Simulation summary

According to r²SCAN+rVV10, CuCd2AlTe4 (I-42m) has a theoretical density of 5.60 g/cm^3, a formation energy ΔEcp relative to the most competing phases of 14 meV/atom and a cohesive energy of the solid of 3.01 eV per atom.